With r2SCAN+U, we obtain for CrKN₂F₄ in I4̄m2 a total magnetic moment per atom of 0.00 μB/atom.